Simulation summary

[harmonic transition-state theory on RPBE//rev-vdW-DF2] surface reaction HCOOH* → HCO* + OH* on the (211) facet of Rh precovered with 1.7 acac nm⁻², 1.78 nm² cell, acac: acetylacetonate (remark: any barrier to entering the layer is left out): log10 of the reactive sticking coefficient at 300 °C, neglecting site blocking by the layer = -8.6
[harmonic transition-state theory on r2SCAN+rVV10//rev-vdW-DF2] reaction Ru(CH2CHCHCH2)(PhEt)* → Ru(cyclo[C(CH2CH2)CHCHCHCHCH])(CH2CHCHCH2)* + H* on Ru(10-15) precovered with 5.9 NH per nm², 1.69 nm² cell, PhEt: ethylbenzene (remark: the same calculation in rev-vdW-DF2 missed its lab check on clean surfaces' barriers; the barrier may be far too high, as the path may not begin at the reactant's lowest pose; the layer rearranges into a higher form than its reference, and a lower one may exist; the search may have missed a lower arrangement of the layer; may be too fast, as any rise to the separated fragments isn't counted): log10 of the reactive sticking coefficient at 300 °C, neglecting site blocking by the layer = 0.0
[harmonic transition-state theory on rev-vdW-DF2] reaction Mo(CH2CHCH2)Cp(CO)2* → Mo(CH2CCH2)Cp(CO)2* + H* on Mo(321) precovered with 10.8 NH per nm², in-plane cell area 1.67 nm² (remark: this method missed its lab check on clean surfaces' barriers; may be too fast, as any rise to the separated fragments isn't counted): log10 of the reactive sticking coefficient at 300 °C, neglecting site blocking by the layer = -8.3
[harmonic transition-state theory on optB88-vdW//rev-vdW-DF2] elementary step HCOOH* → COOH* + H* on Ir(211) precovered with 1.6 cyclopentadienyl groups per nm², in-plane cell area 1.82 nm² (remark: the same calculation in rev-vdW-DF2 missed its lab check on clean surfaces' barriers; any barrier to entering the layer is left out): log10 of the reactive sticking coefficient at 300 °C, neglecting site blocking by the layer = 0.0